formula	space group	case	theory	remark	result
RuAl	Pm-3m	freestanding 0.78-nm-thick (111)-oriented thin film, conduction along [1-21] at 300 K, 9 layers of atoms, each face ending in aluminum	r2SCAN meta-GGA	not checked against measurements	ballistic conductance per width (Fermi level shifted by -0.2 eV) 5.77 G₀/nm; ballistic conductance per width (Fermi level shifted by -0.1 eV) 6.02 G₀/nm; ballistic conductance per width (Fermi level shifted by +0.1 eV) 5.17 G₀/nm; ballistic conductance per width (Fermi level shifted by +0.2 eV) 6.27 G₀/nm
Pt	Fm-3m	freestanding 0.78-nm-thick (100)-oriented thin film, thickness 4 ML, temperature 300 K, current direction [011]	GGA-PBEsol	not checked against measurements	ballistic conductance per width (Fermi level shifted by -0.2 eV) 16.7 G₀/nm; ballistic conductance per width (Fermi level shifted by -0.1 eV) 16.5 G₀/nm; ballistic conductance per width (Fermi level shifted by +0.1 eV) 15.1 G₀/nm; ballistic conductance per width (Fermi level shifted by +0.2 eV) 12.3 G₀/nm
Cu	Fm-3m	freestanding 1.14-nm-thick (110)-oriented thin film, thickness 9 ML, temperature 300 K, current direction [001]	PBEsol on rescaled r2SCAN geometries	not checked against measurements	ballistic conductance per width (Fermi level shifted by -0.2 eV) 13.9 G₀/nm; ballistic conductance per width (Fermi level shifted by -0.1 eV) 14.1 G₀/nm; ballistic conductance per width (Fermi level shifted by +0.1 eV) 14.3 G₀/nm; ballistic conductance per width (Fermi level shifted by +0.2 eV) 14.5 G₀/nm
Ag	Fm-3m	freestanding 3.08-nm-thick (111)-oriented thin film, thickness 13 ML, temperature 300 K, current direction [10-1]	r2SCAN meta-GGA	not checked against measurements	ballistic conductance per width (Fermi level shifted by -0.2 eV) 34.9 G₀/nm; ballistic conductance per width (Fermi level shifted by -0.1 eV) 35.0 G₀/nm; ballistic conductance per width (Fermi level shifted by +0.1 eV) 35.9 G₀/nm; ballistic conductance per width (Fermi level shifted by +0.2 eV) 36.2 G₀/nm
Ir	Fm-3m	freestanding 1.11-nm-thick (111)-oriented thin film, 5-atomic-layer slab, ordered H adsorption on the top side at a coverage of 7.8 × 10¹⁴ atoms/cm², conduction along [1-21] at 300 K	r2SCAN meta-GGA	not checked against measurements	ballistic conductance per width (Fermi level shifted by -0.2 eV) 22.1 G₀/nm; ballistic conductance per width (Fermi level shifted by -0.1 eV) 21.8 G₀/nm; ballistic conductance per width (Fermi level shifted by +0.1 eV) 20.4 G₀/nm; ballistic conductance per width (Fermi level shifted by +0.2 eV) 20.8 G₀/nm
MoP	P-6m2	freestanding 4.93-nm-thick (0001)-oriented thin film, conduction along [11-20] at 300 K, 31 layers of atoms, each face ending in molybdenum	PBEsol on rescaled r2SCAN geometries	not checked against measurements	ballistic conductance per width (Fermi level shifted by -0.2 eV) 37.9 G₀/nm; ballistic conductance per width (Fermi level shifted by -0.1 eV) 38.7 G₀/nm; ballistic conductance per width (Fermi level shifted by +0.1 eV) 36.6 G₀/nm; ballistic conductance per width (Fermi level shifted by +0.2 eV) 35.9 G₀/nm
Al3Sc	Pm-3m	free-standing 0.43 nm thick (110) film, 3 atomic layers, both faces Al-terminated, 300 K, current along [001]	r2SCAN meta-GGA	not checked against measurements; magnetic here, unlike the bulk, perhaps spuriously; functionals differ widely on its moments	ballistic conductance per width (Fermi level shifted by -0.2 eV) 4.06 G₀/nm; ballistic conductance per width (Fermi level shifted by -0.1 eV) 3.99 G₀/nm; ballistic conductance per width (Fermi level shifted by +0.1 eV) 4.06 G₀/nm; ballistic conductance per width (Fermi level shifted by +0.2 eV) 3.88 G₀/nm
Mo	Im-3m	free-standing 0.63 nm thick (100) film, 4 atomic layers, with 10.1 N atoms/nm² adsorbed in an ordered layer on the top face, 300 K, current along [001]	RPBE on rescaled r2SCAN geometries	not checked against measurements; functionals differ widely on its moments	ballistic conductance per width 10.8 G₀/nm; ballistic conductance per cross-sectional area 1.32 ×10¹⁵ S/m²; ratio to the bulk's ballistic conductance per area 1.06; ratio to the bulk's conductivity (at the same constant relaxation time) 0.529; share of the ballistic conductance in the majority spin channel 54 %; ratio to the clean film's ballistic conductance (along the same crystal direction) 0.981
TiSi2	Fddd	free-standing 1.49 nm thick (001) film, with a the shortest axis and c the longest, 7 atomic layers, 300 K, current along [100]	PBEsol on rescaled r2SCAN geometries	not checked against measurements	ballistic conductance per width (Fermi level shifted by -0.2 eV) 10.2 G₀/nm; ballistic conductance per width (Fermi level shifted by -0.1 eV) 9.35 G₀/nm; ballistic conductance per width (Fermi level shifted by +0.1 eV) 9.22 G₀/nm; ballistic conductance per width (Fermi level shifted by +0.2 eV) 11.5 G₀/nm
CuAl2	I4/mcm	freestanding 1.87-nm-thick (101)-oriented thin film, 30 atomic layers thick, terminated on each side by Al 0.34 Å above the next Cu plane before relaxation, current in the [010] direction at 300 K	RPBE on rescaled r2SCAN geometries	not checked against measurements	ballistic conductance per width 14.8 G₀/nm; ballistic conductance per cross-sectional area 0.602 ×10¹⁵ S/m²; ratio to the bulk's ballistic conductance per area 0.639; ratio to the bulk's conductivity (at the same constant relaxation time) 0.403
NiAl	Pm-3m	free-standing 0.72 nm thick (100) film, 5 atomic layers, both faces Al-terminated, with 6.1 Cl atoms/nm² adsorbed in an ordered layer on the top face, 300 K, current along [010]	r2SCAN meta-GGA	not checked against measurements	ballistic conductance per width (Fermi level shifted by -0.2 eV) 8.67 G₀/nm; ballistic conductance per width (Fermi level shifted by -0.1 eV) 7.71 G₀/nm; ballistic conductance per width (Fermi level shifted by +0.1 eV) 8.06 G₀/nm; ballistic conductance per width (Fermi level shifted by +0.2 eV) 8.58 G₀/nm
TaP	I41md	free-standing 0.43 nm thick (112) film, 4 atomic layers, unlike faces with the top one Ta-terminated, 300 K, current along [11-1]	PBEsol on rescaled r2SCAN geometries	not checked against measurements; very sensitive to the Fermi level	ballistic conductance per width (Fermi level shifted by -0.2 eV) 3.43 G₀/nm; ballistic conductance per width (Fermi level shifted by -0.1 eV) 1.37 G₀/nm; ballistic conductance per width (Fermi level shifted by +0.1 eV) 1.48 G₀/nm; ballistic conductance per width (Fermi level shifted by +0.2 eV) 2.68 G₀/nm
RhAl	Pm-3m	freestanding 0.45-nm-thick (100)-oriented thin film, conduction along [010] at 300 K, 3 layers of atoms, each face ending in aluminum	PBEsol on rescaled r2SCAN geometries	not checked against measurements; the relaxation wasn't fully converged; functionals differ widely on its moments	ballistic conductance per width (Fermi level shifted by -0.2 eV) 5.18 G₀/nm; ballistic conductance per width (Fermi level shifted by -0.1 eV) 6.32 G₀/nm; ballistic conductance per width (Fermi level shifted by +0.1 eV) 7.37 G₀/nm; ballistic conductance per width (Fermi level shifted by +0.2 eV) 7.32 G₀/nm
MoSi2	I4/mmm	freestanding 0.68-nm-thick (110)-oriented thin film, 3-atomic-layer slab, ordered F adsorption on the top side at a coverage of 5.6 × 10¹⁴ atoms/cm², conduction along [1-10] at 300 K	PBEsol on rescaled r2SCAN geometries	not checked against measurements	ballistic conductance per width (Fermi level shifted by -0.2 eV) 6.36 G₀/nm; ballistic conductance per width (Fermi level shifted by -0.1 eV) 5.82 G₀/nm; ballistic conductance per width (Fermi level shifted by +0.1 eV) 3.90 G₀/nm; ballistic conductance per width (Fermi level shifted by +0.2 eV) 4.26 G₀/nm
CoSi2	Fm-3m	freestanding 0.71-nm-thick (100)-oriented thin film, 5 atomic planes, Si termination on each side, ordered N adsorption on the top surface at 7.1 atoms nm⁻², [001] transport at 300 K	r2SCAN meta-GGA	not checked against measurements	ballistic conductance per width (Fermi level shifted by -0.2 eV) 4.94 G₀/nm; ballistic conductance per width (Fermi level shifted by -0.1 eV) 4.81 G₀/nm; ballistic conductance per width (Fermi level shifted by +0.1 eV) 4.78 G₀/nm; ballistic conductance per width (Fermi level shifted by +0.2 eV) 4.74 G₀/nm
Rh	Fm-3m	free-standing 0.76 nm thick (100) film, 4 atomic layers, with 6.9 Cl atoms/nm² adsorbed in an ordered layer on the top face, 300 K, current along [011]	PBEsol on rescaled r2SCAN geometries	not checked against measurements	ballistic conductance per width 13.8 G₀/nm; ballistic conductance per cross-sectional area 1.41 ×10¹⁵ S/m²; ratio to the bulk's ballistic conductance per area 0.606; ratio to the bulk's conductivity (at the same constant relaxation time) 0.360